PBE0-D3(BJ) predicts that the gas-phase reaction Ru(MeCp)(dmpd) + H2 → Ru(dmpd)H + MeCpH (dmpd: 2,4-dimethylpentadienyl) (remark: not checked against measurements) has an enthalpy change of the reaction at 298 K of 287.1 kJ/mol and an entropy of reaction, ΔS_rxn (T = 298 K, P = 1 bar) of 79 J/(mol K).

DFT (LDA) predicts that zb-GaN:Gd with Gd on 4.17% of cation sites (zero stress, one Ga46Gd2N48 special quasirandom structure (SQS)) (remark: not checked against measurements) has a total energy difference with respect to the wurtzite phase of 16.6 meV per formula unit.

transition-state theory on rev-vdW-DF2//r²SCAN+rVV10 predicts that the reaction O-H* + HfCp2Me2 → O-Hf(C5H5)2Me* + CH4 (HfCp2Me2 = bis(cyclopentadienyl)dimethylhafnium) at a full inhibitor layer of acetic acid (bound by AcOH + OH* → C2H3O2* + H2O; 6.7 per nm²), less one molecule per cell, on amorphous HfO2 with 6.7 OH per nm² (1.19 nm² cell, gas at 10 Pa) (remark: not checked against measurements; a surface atom is drawn up, over an unknown barrier; an unconfirmed saddle; one patch of a glass that a learned potential made; with estimated vibrations) has a log10 of the site-normalized net reaction rate in s⁻¹ at 150 °C, with competing channels neglected of -12.1, a log10 of the site-normalized net reaction rate in s⁻¹ at 250 °C, with competing channels neglected of -10.2 and a log10 of the site-normalized net reaction rate in s⁻¹ at 350 °C, with competing channels neglected of -9.0.

LDA on r²SCAN geometries gives slip by 1/3[2-1-10] on (0001) in Be in P63/mmc (remark: not checked against measurements) a γus (normal and lateral relaxation) of 856 mJ/m².

PBE0-D3(BJ)//ωB97X-D3(BJ) gives the gas-phase ligand exchange Ru(EtCp)2 + AlCl3 → Ru(EtCp)Cl + Al(EtCp)Cl2 (remark: not checked against measurements) a singlet TS enthalpy at 298 K with respect to the isolated reactants (step 1 of 2) of 37.4 kJ/mol.

rev-vdW-DF2 gives H in place of one Ir atom 4.4 Å below the Ir(111) surface (H sits at the side of the vacancy, whose formation is included) a h_H above the clean-surface top atomic plane of -4.78 Å, an off-site displacement of H of 1.26 Å, a nearest-neighbor H–Ir distance of 1.85 Å, a partial charge on H from Bader analysis of -0.04 e and a greatest distance moved by a host atom of 0.06 Å.

DFT-HSE06 gives cation–anion codoped Pca2₁ ZrO2 (Ga on 3.12% of cation sites, F on 1.56% of anion sites) (zero stress, one Zr31GaO63F special quasirandom structure (SQS)) (remark: not checked against measurements) an average high-frequency dielectric constant ε∞ of 4.63.

RPBE-D3//r²SCAN+rVV10 gives Cr(CO)6 on Si0.5Ge0.5(100)-(2×1):H, one H on every dimer atom (coverage 0.82 × 10¹⁴ cm⁻², molecular state) (remark: not checked against measurements; one random arrangement of the alloy) an E_ads (negative for stable adsorption) of -0.39 eV.

r²SCAN-D4//ωB97X-D3(BJ) predicts that the gas-phase reaction CH3CH2SH + Si(O)(OSiH3)3 → CH2CH2SH + Si(OH)(OSiH3)3 (second reactant: a molecular model of a non-bridging oxygen, which is an Si-O radical; surface modeled: silica) (remark: not checked against measurements) has a ΔH of reaction at 298 K of -91.9 kJ/mol.

r²SCAN+rVV10//rev-vdW-DF2 predicts that SiF2* → SiF* + F* on the Ni/Si-terminated NiSi(010) surface (lattice parameters b < a < c) (remark: the same calculation in rev-vdW-DF2 missed its lab check) has an energy barrier for the surface reaction from the adsorbed initial state of 0.25 eV and a transition-state energy relative to the gas-phase reactant of -2.46 eV.

PBEsol on r²SCAN geometries predicts that the inversion domain boundary of the type IDB* on (10-10) in ZnO in P63mc (with 2×10²⁰ free holes per cm³) (remark: not checked against measurements) has a fault energy per unit area of 162 mJ/m².

transition-state theory on PBE0-D3(BJ) with Lindemann falloff predicts that the gas-phase reaction Ni(CH2CHCH2)Cp → Ni + cyclo[CH(CH2CHCH2)CHCHCHCH] (remark: the same calculation in ωB97M-V missed its lab check on main-group rates; the saddle lies below the separated products; a ground state's spin is unsure; the products need a change of spin) has a log k upper limit (base 10, k in s⁻¹) at 300 °C and 100 Pa N2 of -11.8.

LAK on r²SCAN geometries predicts that an O atom (neighbours Ga at 1.81 Å (which has 3 O), Ga at 2.08 Å (5 O), In at 2.28 Å (6 O), In at 2.62 Å (6 O); 2.88 Å from the defect) at an O vacancy (charge +1; the missing O was bonded to 2 In and 1 Ga; nearest metals Ga at 1.8 Å, In at 2.2 Å, In at 2.6 Å, In at 3.2 Å and In at 3.4 Å) in amorphous In-Ga mixed oxide with a molar In-to-Ga ratio of 2:1 (remark: a learned potential made the glass; it may ionize in a larger cell; this form is never the stable one in HSE06) has a s-channel spin population in the atom's projector augmented-wave sphere of 0.005 electrons and a p contribution to the atom's net spin in its projector augmented-wave (PAW) sphere of 0.057 electrons.

r²SCAN molecular dynamics predicts that the nitrogen recoil atom in Si3N4 (β-Si3N4 structure, on a threefold axis, bonded to 3 Si, 182-atom cell at 0 K, kicked along [-0.81 1 -0.19 -0.42], 18° from pointing at a bonded neighbour, on a line that passes 0.6 Å from the Si atom 1.6 Å ahead, one trajectory after a recoil of 32.6 eV) has a kinetic energy of the primary knock-on atom at 2.66 fs of 23.09 eV, a kinetic energy of the primary knock-on atom at 3.75 fs of 13.26 eV, a kinetic energy of the primary knock-on atom at 5.68 fs of 7.50 eV, a kinetic energy of the primary knock-on atom at 8.24 fs of 10.68 eV, a kinetic energy of the primary knock-on atom at 11.95 fs of 6.49 eV and a kinetic energy of the primary knock-on atom at 17.44 fs of 3.77 eV.

r²SCAN+rVV10 predicts that the reaction Se-Se + HF → Se-F + H-Se of one molecule with one Se-Se bond in GeSe2 in the amorphous state (at one 2.31 Å bond picked as typical, with the attacked Se bonded to 1 Se and 1 Ge, and the leaving Se to 1 Se and 1 Ge at an angle of 100° to the bond) (remark: not checked against measurements; a learned potential made the glass) has a relative energy ΔE of the reactant complex (free gas + empty glass = 0) of -0.41 eV.

PBEsol on r²SCAN geometries gives an extra In atom in amorphous SiOₓ with x = 1.5 (charge 0, mean over cells' lowest sites) (remark: not checked against measurements; the glass is a bond-switching model) a dissolution energy relative to bulk In of 1.75 eV and an insertion energy relative to an isolated In atom of -0.97 eV.